Calculated properties

Within DFT-r2SCAN, HfTiC in Pmn21 is found to have a density of states within about 0.2 eV of the Fermi energy of 0.564 states/eV per atom, a Drude plasma energy ħω_p averaged over directions of 3.688 eV and a direction-averaged ρλ of 14.08 10⁻¹⁶ Ω m².

Within DFT-PBEsol, ScHfZr3 in Cm, monoclinic (+0.8% biaxial strain in the (001) plane) is found to have a density of states within about 0.2 eV of the Fermi energy of 1.439 states/eV per atom, an E_strained − E_unstrained of 1.290 meV atom⁻¹ and an average of the two in-plane principal stresses (tension taken as positive) of 1.063 GPa.

Within DFT-PBEsol, RuNiAgAl2 in I4mm, tetragonal (+2.25% biaxial strain in the (001) plane, other dimensions held) is found to have a density of states within about 0.2 eV of the Fermi energy of 0.423 states/eV per atom, a Drude plasma energy ħω_p averaged over directions of 4.802 eV, an in-plane Drude plasma frequency of 5.000 eV, a bare c-axis plasma frequency ωp,c of 4.379 eV, a direction-averaged ρλ of 12.19 10⁻¹⁶ Ω m² and a product of resistivity and electron mean free path in the ab plane of 10.86 10⁻¹⁶ Ω m².

HfNiAg in I4mm, tetragonal was studied in AM05, where its density of states within about 0.2 eV of the Fermi energy equals 0.371 states/eV per atom and its average Fermi velocity equals 5.020 10⁵ m/s.

Within HSEsol, Ti2CuPd5 in I4/mmm, tetragonal (-1.2% biaxial strain in the (001) plane) is found to have a density of states within about 0.2 eV of the Fermi energy of 0.277 states/eV per atom, a DOS spin polarization near EF of 80.50 %, a largest on-site spin moment of 0.619 μ_B, an E_strained − E_unstrained of 3.041 meV atom⁻¹ and an average of the two in-plane principal stresses (tension taken as positive) of -3.050 GPa.

BaAgZn2Ga in Imm2, orthorhombic (at 2 GPa) was studied in DFT-HSE06, where its density of states within about 0.2 eV of the Fermi energy equals 0.352 states/eV per atom.

Within HSE03, HfMo2N in Cmmm, orthorhombic (on the lattice of HfTi2N) is found to have a density of states within about 0.2 eV of the Fermi energy of 0.671 states/eV per atom and an average Fermi velocity of 3.628 10⁵ m/s.

Within rMS-RPBEl, WMo2 in P4/mmm is found to have a density of states within about 0.2 eV of the Fermi energy of 0.513 states/eV per atom.

PtRh2 in P-3m1, trigonal (on the lattice of PtPd2) was studied in DFT-HSE06, where its density of states within about 0.2 eV of the Fermi energy equals 1.143 states/eV per atom and its average Fermi velocity equals 4.756 10⁵ m/s.

HfAgPtZn in I-4m2, tetragonal was studied in DFT-HSE06, where its density of states within about 0.2 eV of the Fermi energy equals 0.440 states/eV per atom, its average Fermi velocity equals 6.117 10⁵ m/s, its shear modulus (VRH average) equals 27.48 GPa, its Hill-averaged Young's modulus equals 77.76 GPa, its stiffness matrix element C11 equals 203.5 GPa and its stiffness matrix element C12 equals 108.8 GPa.

Within DFT (LDA), CaSc2Pd3 in P4/mmm, tetragonal is found to have a density of states within about 0.2 eV of the Fermi energy of 0.590 states/eV per atom.

PbSiGe2 in C2/m, monoclinic (+2% uniaxial strain along [010]) was studied in DFT-r2SCAN, where its density of states within about 0.2 eV of the Fermi energy equals 0.048 states/eV per atom, its E_strained − E_unstrained equals 2.852 meV atom⁻¹ and its σ_uniaxial (tensile > 0) equals 1.723 GPa.

ZrGe2CuN in P4/mmm, tetragonal was studied in DFT-HSE06, where its density of states within about 0.2 eV of the Fermi energy equals 0.268 states/eV per atom.

Within HSE12, CdV2Te4 in C2/m, monoclinic is found to have a density of states within about 0.2 eV of the Fermi energy of 0.102 states/eV per atom, a DOS spin polarization near EF of 22.13 % and a largest on-site spin moment of 2.299 μ_B.

RuAl5 in Pmmm, orthorhombic was studied in DFT-HSE06, where its density of states within about 0.2 eV of the Fermi energy equals 0.292 states/eV per atom.

Y4AsBiSb2 in Cmmm (-3.6% biaxial strain in the (001) plane, other dimensions held) was studied in DFT-HSE06, where its density of states within about 0.2 eV of the Fermi energy equals 0.099 states/eV per atom, its E_strained − E_unstrained equals 40.19 meV atom⁻¹ and its average of the two in-plane principal stresses (tension taken as positive) equals -6.737 GPa.

Sn2Au4SbBi in I4/mmm, tetragonal was studied in DFT-r2SCAN (remark: doubtful), where its density of states within about 0.2 eV of the Fermi energy equals 0.506 states/eV per atom.

Within DFT-PBEsol, Y2S in P6_3mc, hexagonal is found to have a density of states within about 0.2 eV of the Fermi energy of 0.796 states/eV per atom, a Drude plasma energy ħω_p averaged over directions of 2.112 eV, an in-plane Drude plasma frequency of 2.060 eV, a bare c-axis plasma frequency ωp,c of 2.211 eV, a direction-averaged ρλ of 29.45 10⁻¹⁶ Ω m² and a product of resistivity and electron mean free path in the ab plane of 31.77 10⁻¹⁶ Ω m².

γ''-NbNi3 in I4/mmm was studied in DFT (LDA), where its density of states within about 0.2 eV of the Fermi energy equals 0.408 states/eV per atom and its average Fermi velocity equals 4.138 10⁵ m/s.

LuAuGe in P63mc was studied in DFT-PBEsol, where its density of states within about 0.2 eV of the Fermi energy equals 0.204 states/eV per atom, its Drude plasma energy ħω_p averaged over directions equals 1.704 eV, its in-plane Drude plasma frequency equals 1.878 eV, its bare c-axis plasma frequency ωp,c equals 1.288 eV, its direction-averaged ρλ equals 78.76 10⁻¹⁶ Ω m² and its product of resistivity and electron mean free path in the ab plane equals 67.77 10⁻¹⁶ Ω m².

VSi2 in Fm-3m, cubic was studied in DFT-r2SCAN, where its density of states within about 0.2 eV of the Fermi energy equals 0.848 states/eV per atom, its average Fermi velocity equals 4.159 10⁵ m/s, its Drude plasma energy ħω_p averaged over directions equals 5.521 eV, its direction-averaged ρλ equals 8.278 10⁻¹⁶ Ω m² and its energy relative to the P6422 phase equals 732.7 meV atom⁻¹. When VSi2 (P6222) is measured, the plasma energy is 2.75 eV (optical).

ZrWSe4 in P2/m, monoclinic (on the lattice of ZrTiSe4) was studied in DFT (LDA), where its density of states within about 0.2 eV of the Fermi energy equals 0.597 states/eV per atom.

Within DFT-PBEsol, Cu4Sn in I4/m, tetragonal (-1.6% biaxial strain in the (001) plane) is found to have a density of states within about 0.2 eV of the Fermi energy of 0.263 states/eV per atom, an E_strained − E_unstrained of 3.081 meV atom⁻¹ and an average of the two in-plane principal stresses (tension taken as positive) of -2.611 GPa.

Within DFT-HSE06, CaYSn2 in P4/mmm, tetragonal (remark: doubtful: the k-mesh, or the interpolation on it, may be too coarse) is found to have a density of states within about 0.2 eV of the Fermi energy of 0.489 states/eV per atom and an average Fermi velocity of 7.434 10⁵ m/s.